Calculated properties

1. ZrCoIrIn in F-43m: r²SCAN position of the reflectivity dip 670 nm, reflectivity at the dip 40 %
2. Ti2FeCo3 in R-3m: r²SCAN position of the reflectivity dip 520 nm, reflectivity at the dip 54 %
3. ScMgIr2 in Fm-3m: r²SCAN position of the reflectivity dip 540 nm, reflectivity at the dip 45 %
4. Mg2Ni2Ga3 in C2/m: r²SCAN position of the reflectivity dip 480 nm, reflectivity at the dip 50 %